| Crystal | Symmetry | Case | Theory | Remark | Result |
|---|---|---|---|---|---|
| Sc₅Pd₄Al | P4/mmm, no. 123 | - | MACE-MPA-0 (machine-learned potential) | - | bulk modulus 90 GPa |
| MgRuCoGe | F4̄3m, no. 216 | (110) surface plane, 14.6 Å film | r2SCAN+rVV10 | - | surface energy 1.99 J/m² |
| YRuGa | P-6m2 | neutral Ga vacancy, 36-atom cell | DFT-HSE06 | - | density of states within about 0.4 eV of the Fermi level 0.471 states/eV per atom |
| SnSe₃ | P2₁/m, no. 11 | (100) surface plane, 5.6 Å film | MS1 | - | calculated smallest direct gap 0.755 eV |
| LuCrO₄ | I4₁/amd, no. 141 | neutral Lu-site vacancy, 36-atom cell | PBEsol+DMFT | - | largest lasting moment of a d shell in the paramagnet 1.678 μB; largest instantaneous moment of a d shell 2.177 μB |
| Ru₃Co₂NiCu₂ | C222, no. 21 | - | DFT-PBEsol | - | density of states within about 0.4 eV of the Fermi level 1.340 states/eV per atom; spin polarisation near the Fermi level -14.15 %; largest spin moment on one atom 1.002 μB |
| CaAu₄Al₈Si | P4mm, no. 99 | substitutional Ag on the Au site (site 4 of 4), 1 in 8 | r2SCAN+SOC | doubtful | density of states within about 0.4 eV of the Fermi level 0.248 states/eV per atom |
| RbKLi₂Se₂ | P4mm, no. 99 | substitutional As on the Se site (site 2 of 2), 1 in 8 | TASK | - | net spin moment of the cell 0.996 μB; largest spin moment on one atom 0.352 μB |
| Sc₂Mn₃Cd₄ | Fmmm, no. 69 | - | HISS | - | net magnetic moment 1.35 μB per atom |
| Ag₂Al | P4/nmm, no. 129 | substitutional In on the Ag site (next to 12 Ag), 1 in 16 | DFT-PBEsol | doubtful | density of states within about 0.4 eV of the Fermi level 0.344 states/eV per atom |
| Sn4SeTe3 | P2/c | (010) surface, 8.8 Å film | optB88-vdW | - | electron affinity 4.06 eV |
| RhCo₂Ni₂Al₅ | P4/mmm, no. 123 | (110) surface plane, 6.1 Å film | DFT-PBEsol | doubtful | spin polarisation near the Fermi level -0.61 % |